ordered Mg0.5Cd0.5S (space group P-4m2) by TM → ΔH_mix relative to CdS (F-43m) and MgS (F-43m) -1.971 meV/atom
MgMnF4(001) surface (space group C2/c), film thickness 7.3 Å by DFT (PBEsol) → γ_surf 0.52 J/m²
Y2NiIn, thin (110)-oriented layer, slab thickness of about 7 Å, surface indexed in the ordered cell by DFT (PBEsol) → work function φ 3.44 eV
Sr2SiO4 (strontium orthosilicate) (space group Fddd) by DFT (PBEsol) → lowest zone-center optical phonon frequency (negative if imaginary) 67.40 1/cm
W2Mo (space group Cmcm) by DFT (PBEsol) → calculated band gap 0.00 eV
Pd2Si (palladium silicide) (space group P31m), Re at the Si position (site 2 of 2), 1 of 9 replaced by revTPSS → near-Fermi-level density of states (DOS, window half-width ≈ 0.4 eV) 0.333 states/eV per atom
KSO4 (space group P-1), P at the O position (site 4 of 4), 1 of 16 replaced by DFT (LDA) → net magnetic moment of the simulation cell (spin only) 1 μB, maximum site-projected spin moment 0.337 μB
MgCN2 (magnesium cyanamide) (space group I-42d), (110) face, film thickness 9.5 Å by hybrid DFT (HSE06) (remark: doubtful: the cells may differ in a second way, such as a distortion that only some of them made, so their differences needn't come from the stated change) → γ_surf 0.38 J/m²
Mg2Si (space group Fm-3m), (311) surface, 11.4 Å film by hybrid DFT (HSE06) → calculated band gap 0.40 eV; vs experiment: bulk Mg2Si (cubic, Fm-3m): band gap = 0.77 eV
1T-vanadium disulfide, Br at the S position, 1 of 18 replaced by r²SCAN+D3(BJ) (remark: doubtful: it includes the strain energy of another functional's geometry) → substitution energy E_sub -0.38 eV
CaMgSc4O8 (space group R3m) by DFT (r2SCAN) → lattice parameter along the a axis 6.263 angstrom, c 15.54 angstrom
HfVBr6 (space group P-31m), neutral Hf self-interstitial, relative to the pure elements, supercell of 24 atoms by DFT (r2SCAN) (remark: doubtful: it includes the strain energy of another functional's geometry) → formation energy E_f 2.28 eV
YRhAu2 (space group P4/mmm), neutral Au monovacancy, relative to the pure elements, supercell of 32 atoms by hybrid DFT (HSE06) (remark: doubtful: it includes the strain energy of another functional's geometry) → formation energy E_f 1.26 eV
Ti2Rh(110) surface (space group I4/mmm), film thickness 10.7 Å by DFT (LDA) (remark: doubtful: it includes the strain energy of another functional's geometry) → γ_surf 2.47 J/m²
ordered In0.375Ga0.625P (space group Cm), Si at the Ga position (site 2 of 5), 1 of 15 replaced by DD-r²SCANH (remark: doubtful) → calculated largest eigenvalue gap in the neighborhood of the Fermi level 1.086 eV, net magnetic moment of the simulation cell (spin only) 0.500 μB, maximum site-projected spin moment 0.034 μB
Sc2ZrGaN (space group P4/mmm), neutral Zr monovacancy, calculated in a cell of 30 atoms by hybrid DFT (HSE06) → near-Fermi-level density of states (DOS, window half-width ≈ 0.4 eV) 0.382 states/eV per atom